{"formula": "low-density non-crystalline InGaZnO4 (mass density 5.53 g/cm³)", "case": "O atom (neighbours Zn at 1.89 Å (which has 4 O), Zn at 1.91 Å (4 O), In at 2.13 Å (6 O)), quenched structure 8, no defects, broadening of 1 eV, energy axis shifted so the ZnO peak matches experiment", "xc": "r2SCAN with a full core hole", "remark": "such values missed their lab check; a learned potential made the glass", "E_onset (O K-edge, σ = 0.25 Mb) [eV]": 531.37, "E_centroid (O K-edge XAS, 528–548 eV) [eV]": 538.14, "1st peak energy in O K-XANES (of 3 peaks) [eV]": 533.5, "O K-edge XAS peak position (peak 2 of 3) [eV]": 535.9, "position of the 3rd of 3 oxygen K-edge X-ray absorption peaks [eV]": 538.6}
{"formula": "amorphous oxide of Ga and Zn in the atomic ratio 1:1", "case": "O atom (neighbours Ga at 1.85 Å (which has 4 O), Zn at 1.93 Å (4 O), Zn at 2.09 Å (3 O), Zn at 2.13 Å (3 O); 3.22 Å from the defect) at an O vacancy (charge 0; the missing O was bonded to 1 Ga and 3 Zn; nearest metals Zn at 1.5 Å, Zn at 1.6 Å, Zn at 1.9 Å, Ga at 1.9 Å and Zn at 3.7 Å), broadening of 1 eV, energy axis shifted so the ZnO peak matches experiment", "xc": "r2SCAN with a full core hole", "remark": "such values missed their lab check; a learned potential made the glass", "E_onset (O K-edge, σ = 0.25 Mb) [eV]": 532.12, "E_centroid (O K-edge XAS, 528–548 eV) [eV]": 538.85, "1st peak energy in O K-XANES (of 3 peaks) [eV]": 534.1, "O K-edge XAS peak position (peak 2 of 3) [eV]": 538.2, "position of the 3rd of 3 oxygen K-edge X-ray absorption peaks [eV]": 542.8}
{"formula": "amorphous oxide of In and Ga in the atomic ratio 1:2", "case": "O atom (neighbours Ga at 1.84 Å (which has 4 O), Ga at 1.90 Å (4 O), In at 2.11 Å (5 O); 2.45 Å from the defect) at an O vacancy (charge +2; the missing O was bonded to 2 In and 2 Ga; nearest metals Ga at 2.3 Å, In at 2.4 Å, Ga at 2.4 Å, In at 2.4 Å and Ga at 3.3 Å), broadening of 1 eV, energy axis shifted so the ZnO peak matches experiment", "xc": "r2SCAN with half a core hole", "remark": "such values missed their lab check; a learned potential made the glass", "E_onset (O K-edge, σ = 0.25 Mb) [eV]": 532.16, "E_centroid (O K-edge XAS, 528–548 eV) [eV]": 538.91, "1st peak energy in O K-XANES (of 3 peaks) [eV]": 533.7, "O K-edge XAS peak position (peak 2 of 3) [eV]": 536.9, "position of the 3rd of 3 oxygen K-edge X-ray absorption peaks [eV]": 539.7}
{"formula": "amorphous indium gallium zinc oxide with an atomic ratio of In:Ga:Zn = 2:3:1", "case": "O atom (neighbours Ga at 1.80 Å (which has 4 O), Ga at 1.85 Å (4 O), In at 2.28 Å (5 O); 3.38 Å from the defect) at an O vacancy (charge +2; the missing O was bonded to 1 In and 2 Ga; nearest metals Ga at 2.4 Å, In at 2.5 Å, Ga at 3.4 Å, In at 3.4 Å and Ga at 3.4 Å), broadening of 1 eV, energy axis shifted so the ZnO peak matches experiment", "xc": "r2SCAN with half a core hole", "remark": "such values missed their lab check; a learned potential made the glass; includes a lasting rearrangement of the glass", "E_onset (O K-edge, σ = 0.25 Mb) [eV]": 532.07, "E_centroid (O K-edge XAS, 528–548 eV) [eV]": 539.02, "1st peak energy in O K-XANES (of 3 peaks) [eV]": 533.9, "O K-edge XAS peak position (peak 2 of 3) [eV]": 539.3, "position of the 3rd of 3 oxygen K-edge X-ray absorption peaks [eV]": 545.0}
{"formula": "amorphous In-Ga oxide (In:Ga = 1:5)", "case": "O atom (neighbours Ga at 1.86 Å (which has 4 O), Ga at 1.90 Å (4 O), Ga at 1.92 Å (4 O); 3.82 Å from the defect) at an O vacancy (charge +2; the missing O was bonded to 1 In and 2 Ga; nearest metals In at 1.9 Å, Ga at 2.0 Å, Ga at 2.6 Å, Ga at 2.7 Å and In at 3.3 Å), 1 eV broadening, energy scale calibrated to ZnO's measured peak", "xc": "r2SCAN with a full core hole", "remark": "such values missed their lab check; a learned potential made the glass; includes a lasting rearrangement of the glass", "E_onset (O K-edge, σ = 0.25 Mb) [eV]": 533.41, "E_centroid (O K-edge XAS, 528–548 eV) [eV]": 538.64, "1st peak energy in O K-XANES (of 2 peaks) [eV]": 535.7, "O K-edge XAS peak position (peak 2 of 2) [eV]": 539.1}
{"formula": "amorphous In-Zn oxide (In:Zn = 5:1)", "case": "O atom (neighbours In at 2.17 Å (which has 6 O), In at 2.18 Å (4 O), In at 2.21 Å (6 O), In at 2.25 Å (5 O); 2.41 Å from the defect) at an O vacancy (charge 0; the missing O was bonded to 4 In; nearest metals In at 1.9 Å, In at 1.9 Å, In at 2.3 Å, In at 2.4 Å and In at 3.8 Å), 1 eV broadening, energy scale calibrated to ZnO's measured peak", "xc": "LAK with a full core hole on r2SCAN geometries", "remark": "such values missed their lab check; a learned potential made the glass; it may ionize in a larger cell", "E_onset (O K-edge, σ = 0.25 Mb) [eV]": 531.35, "E_centroid (O K-edge XAS, 528–548 eV) [eV]": 537.95, "1st peak energy in O K-XANES (of 2 peaks) [eV]": 534.3, "O K-edge XAS peak position (peak 2 of 2) [eV]": 537.5}
{"formula": "amorphous Ga-Zn oxide (Ga:Zn = 1:5)", "case": "O atom (neighbours Ga at 1.88 Å (which has 4 O), Zn at 1.93 Å (4 O), Zn at 2.09 Å (4 O), Zn at 2.10 Å (4 O); 1.54 Å from the defect) at an O vacancy (charge +2; the missing O was bonded to 1 Ga and 3 Zn; nearest metals Zn at 1.8 Å, Zn at 2.1 Å, Zn at 2.3 Å, Ga at 2.5 Å and Zn at 3.2 Å), 1 eV broadening, energy scale calibrated to ZnO's measured peak", "xc": "r2SCAN with half a core hole", "remark": "such values missed their lab check; a learned potential made the glass", "E_onset (O K-edge, σ = 0.25 Mb) [eV]": 532.24, "E_centroid (O K-edge XAS, 528–548 eV) [eV]": 538.94, "energy position E_max of the only O K-edge XAS maximum [eV]": 534.6}
{"formula": "amorphous indium gallium zinc oxide with an atomic ratio of In:Ga:Zn = 2:1:3", "case": "O atom (neighbours Zn at 1.92 Å (which has 4 O), Ga at 2.07 Å (5 O), Zn at 2.24 Å (5 O), In at 2.30 Å (5 O), In at 2.34 Å (5 O); 2.88 Å from the defect) at an O vacancy (charge +2; the missing O was bonded to 3 In and 1 Zn; nearest metals In at 2.3 Å, In at 2.3 Å, In at 2.4 Å, Zn at 2.8 Å and Zn at 3.3 Å), broadening of 1 eV, energy axis shifted so the ZnO peak matches experiment", "xc": "LAK with a full core hole on r2SCAN geometries", "remark": "such values missed their lab check; a learned potential made the glass", "E_onset (O K-edge, σ = 0.25 Mb) [eV]": 531.56, "E_centroid (O K-edge XAS, 528–548 eV) [eV]": 538.55, "1st peak energy in O K-XANES (of 3 peaks) [eV]": 533.0, "O K-edge XAS peak position (peak 2 of 3) [eV]": 535.1, "position of the 3rd of 3 oxygen K-edge X-ray absorption peaks [eV]": 540.0}
{"formula": "amorphous In-Zn oxide (In:Zn = 2:1)", "case": "O atom (neighbours In at 2.07 Å (which has 5 O), In at 2.12 Å (5 O), In at 2.16 Å (5 O)), defect-free, quenched sample 7, 1 eV broadening, energy scale calibrated to ZnO's measured peak", "xc": "LAK with a full core hole on r2SCAN geometries", "remark": "such values missed their lab check; a learned potential made the glass", "E_onset (O K-edge, σ = 0.25 Mb) [eV]": 531.35, "E_centroid (O K-edge XAS, 528–548 eV) [eV]": 538.01, "1st peak energy in O K-XANES (of 5 peaks) [eV]": 533.2, "O K-edge XAS peak position (peak 2 of 5) [eV]": 535.4, "position of the 3rd of 5 oxygen K-edge X-ray absorption peaks [eV]": 537.5, "location of the 4th of 5 maxima in the O K-edge absorption cross-section [eV]": 540.2}
{"formula": "amorphous In-Ga-Zn oxide (In:Ga:Zn = 3:1:2)", "case": "O atom (of a hydroxyl; neighbours Ga at 1.86 Å (which has 5 O), In at 2.11 Å (6 O); H at 1.015 Å; 1.01 Å from the defect) at interstitial H (charge +1; as a hydroxyl; nearest metals Ga at 2.3 Å, In at 2.7 Å, In at 2.7 Å, In at 2.9 Å and In at 2.9 Å), 1 eV broadening, energy scale calibrated to ZnO's measured peak", "xc": "LAK with a full core hole on r2SCAN geometries", "remark": "such values missed their lab check; a learned potential made the glass; includes a lasting rearrangement of the glass", "E_onset (O K-edge, σ = 0.25 Mb) [eV]": 533.57, "E_centroid (O K-edge XAS, 528–548 eV) [eV]": 540.23, "energy position E_max of the only O K-edge XAS maximum [eV]": 539.9}
{"formula": "amorphous indium gallium zinc oxide with an atomic ratio of In:Ga:Zn = 3:2:1", "case": "mean spectrum of 8 random O atoms, quenched structure 7, no defects, broadening of 1 eV, energy axis shifted so the ZnO peak matches experiment", "xc": "r2SCAN with a full core hole", "remark": "such values missed their lab check; a learned potential made the glass", "E_onset (O K-edge, σ = 0.25 Mb) [eV]": 531.83, "E_centroid (O K-edge XAS, 528–548 eV) [eV]": 538.54, "1st peak energy in O K-XANES (of 2 peaks) [eV]": 533.7, "O K-edge XAS peak position (peak 2 of 2) [eV]": 538.1}
{"formula": "amorphous oxide of In and Ga in the atomic ratio 2:1", "case": "mean spectrum of 8 random O atoms, quenched structure 4, no defects, broadening of 1 eV, energy axis shifted so the ZnO peak matches experiment", "xc": "r2SCAN with a full core hole", "remark": "such values missed their lab check; a learned potential made the glass", "E_onset (O K-edge, σ = 0.25 Mb) [eV]": 531.78, "E_centroid (O K-edge XAS, 528–548 eV) [eV]": 538.36, "1st peak energy in O K-XANES (of 2 peaks) [eV]": 533.6, "O K-edge XAS peak position (peak 2 of 2) [eV]": 537.8}
{"formula": "amorphous indium gallium zinc oxide with an atomic ratio of In:Ga:Zn = 3:1:1", "case": "O atom (of a hydroxyl; neighbours In at 2.20 Å (which has 5 O), In at 2.22 Å (5 O), In at 2.40 Å (6 O); H at 1.003 Å; 1.0 Å from the defect) at interstitial H (charge +1; as a hydroxyl; nearest metals In at 2.6 Å, Ga at 2.7 Å, In at 2.7 Å, In at 2.8 Å and In at 2.8 Å), broadening of 1 eV, energy axis shifted so the ZnO peak matches experiment", "xc": "r2SCAN with a full core hole", "remark": "such values missed their lab check; a learned potential made the glass", "E_onset (O K-edge, σ = 0.25 Mb) [eV]": 532.64, "E_centroid (O K-edge XAS, 528–548 eV) [eV]": 539.45, "1st peak energy in O K-XANES (of 4 peaks) [eV]": 534.1, "O K-edge XAS peak position (peak 2 of 4) [eV]": 536.3, "position of the 3rd of 4 oxygen K-edge X-ray absorption peaks [eV]": 539.7, "location of the 4th of 4 maxima in the O K-edge absorption cross-section [eV]": 546.5}